{"compound": "Nb5Se4", "space_group": "I4/m", "method": "DFT (PBEsol)", "density of states within about 0.2 eV of the Fermi level [states/eV per atom]": 0.543}
{"compound": "potassium monouranate (K2UO4)", "space_group": "No. 139", "method": "rVV10+U", "mean electron effective mass [m_e]": 2.14}